First-principles data

amorphous Si3N4, surface groups: 4.3 NH2/nm² + 4.3 NH/nm², reaction [C5HF6O2]* + RuO4 → [C5HF6O2]O2RuO2* at a full inhibitor layer of hexafluoroacetylacetone (enol) (bound by Hhfac + NH2* → C5HO2F6* + NH3; 1.7 per nm²), 1.16 nm² supercell, gas pressure 10 Pa by transition-state theory on rev-vdW-DF2//r2SCAN+rVV10 (remark: not checked against measurements; its edge-sharing tetrahedra may be unusually reactive; its electronic state is in doubt; one patch of a glass that a learned potential made; the product can fall back, so it assumes a further step that takes 1 s; the slab has a lower form; with estimated vibrations) => log10 of the site-normalized net reaction rate in s⁻¹ at 150 °C, with competing channels neglected -3.5, log10 of the site-normalized net reaction rate in s⁻¹ at 250 °C, with competing channels neglected -5.3, log10 of the site-normalized net reaction rate in s⁻¹ at 350 °C, with competing channels neglected -6.5